First-principles data

| Crystal | Case | Method | Remark | Lower limit of the log10 uptake rate ratio (H-terminated SiGe to SiO₂) at 150 °C | Lower limit of the log10 uptake rate ratio (H-terminated SiGe to SiO₂) at 250 °C | Lower limit of the log10 uptake rate ratio (H-terminated SiGe to SiO₂) at 350 °C | Upper bound of the log10 uptake rate on hydrogen-terminated SiGe relative to SiO₂ at 150 °C | Upper bound of the log10 uptake rate on hydrogen-terminated SiGe relative to SiO₂ at 250 °C | Upper bound of the log10 uptake rate on hydrogen-terminated SiGe relative to SiO₂ at 350 °C |
|---|---|---|---|---|---|---|---|---|---|
| Si₀.₅Ge₀.₅(100)-(2×1) with one H on each dimer atom versus amorphous SiO₂ with 4.1 OH per nm² | initial uptake of RuO4 with no inhibitor, gas-phase precursor at a pressure of 10 Pa | transition-state theory on r2SCAN+rVV10 (no better than guessing on published processes) | this method missed its lab check on sticking probabilities; first steps on ideal surfaces, not a film's selectivity; one patch of a glass that a learned potential made; the limits are for a further step that takes 1 s or no time; the slab has a lower form; this approach missed its lab check on selectivity | 11.2 | 9.5 | 8.3 | 23.2 | 21.6 | 20.3 |